Formula, Symmetry, Method, Sizes of the largest moments within atomic spheres (Ni) [μB], Sizes of the largest moments within atomic spheres (Ag) [μB]
Ag₃F₆Ni, "P2₁/c, no. 14", HSE06 hybrid DFT, 1.71, 0.59